Within r2SCAN+rVV10, Al-substituted perovskite SrZrO3 (1 Al_Zr + 1 H_i per 8 f.u.) (lowest-energy configuration found, zero stress, space group P1, pseudocubic axes with a ≤ b ≤ c) (remark: not checked against measurements; includes local shifts around the defects) is found to have a polar displacement parallel to a averaged over zirconium sites of 0.014 Å, a b component of the average Zr polar displacement of 0.004 Å and a mean Zr polar displacement along the c axis of 0.005 Å.

Within r2SCAN+rVV10, the 8-formula-unit perovskite SrZrO3 cell containing 2 Er in place of Zr and 1 vacant O site (lowest-energy configuration found, zero stress, space group Pm, pseudocubic axes with a ≤ b ≤ c) (remark: not checked against measurements; includes local shifts around the defects) is found to have a polar displacement parallel to a averaged over zirconium sites of 0.000 Å, a b component of the average Zr polar displacement of 0.025 Å and a mean Zr polar displacement along the c axis of 0.026 Å.